Simulation summary

[HSE06] Na3CoO2 [P4_2/mnm]: lattice constant a = 9.363 Å, c-axis length = 4.624 Å
[PET-OMat-S+D3(BJ) (machine-learned potential)] CsRbSn2Bi2 [Cm]: E_form = -0.3 eV/atom
[PBEsol] GaAl2N3 [Cc]: cell volume per atom = 11 Å3/atom
[HSE06] Cs3Rb2AuBi2 [R-3m]: G_VRH = 5.81 GPa, isotropic Young's modulus in the Voigt–Reuss–Hill (VRH) scheme = 15.14 GPa, single-crystal elastic constant C11 = 24.25 GPa, single-crystal elastic constant C12 = 10.01 GPa, single-crystal elastic constant C13 = 3.71 GPa, single-crystal elastic constant C33 = 31.67 GPa
[HSEsol] Sc2Ni12P7 [P-6]: mean density of states in a window of roughly ±0.4 eV centred on EF = 0.346 states/eV per atom
[MS-PBEl] NdNi2P2 (100) surface [I4/mmm], 3.9-Å-thick slab: WF = 3.4 eV
[r²SCAN+D3(BJ)-ATM] CdHg2SeO6 [P-1], Cl substituting for O (site 1 of 6), 1 in 24: net magnetic moment of the simulation cell (spin only) = 1 Bohr magnetons, largest atomic spin magnetic moment = 0.198 Bohr magnetons
[PBEsol] MgY4Zn2Al [R-3m]: E_form = -0.3 eV/atom
[r2SCAN] Ga3Al5N4P4 [Pm], neutral gallium vacancy (V_Ga) (next to 3 N), 32-atom simulation cell (remark: doubtful: the result may have an error that comes from the set-up or the analysis): average outward breathing displacement of the defect's nearest neighbours = 0.351 Å
[HSE06] ZrPd14Au [P4/mmm], neutral oxygen at an interstitial site (O_i), 32-atom simulation cell: mean density of states in a window of roughly ±0.4 eV centred on EF = 0.750 states/eV per atom
[BEEF-vdW] HfTi3Pt6Ni6 [Fmm2] (remark: doubtful: the average over energy may be far from the value at the Fermi level itself, and can even change the other way): mean density of states in a window of roughly ±0.4 eV centred on EF = 0.614 states/eV per atom
[PBEsol] FeIr4Zn [P4/mmm], (110) surface, 7.6 Å film (remark: not the ground state): surface energy per unit area = 2.9 J m⁻²
[PBEsol] Sc3MnS6 [R3], hafnium at the scandium position (Hf_Sc) (site 1 of 3), 1 out of 9: spin polarization near EF = 81.41 %, net magnetic moment of the simulation cell (spin only) = 13 Bohr magnetons, largest atomic spin magnetic moment = 3.909 Bohr magnetons
[PBEsol] In2AuCoSb2, (11-20) film, about 9 Å thick (on the ordered crystal's own axes), with Ga for the outermost In: WF = 4.5 eV
[LDA] KGeVCl6 (11-20) surface [P312], 6.5-Å-thick slab (remark: doubtful: it includes the strain energy of another functional's geometry): surface energy per unit area = 0.2 J m⁻²
[r²SCAN+SOC] Sn6Ge3Si [Cm], neutral Sn vacancy (site 2 of 6), 30-atom cell: mean density of states in a window of roughly ±0.4 eV centred on EF = 0.241 states/eV per atom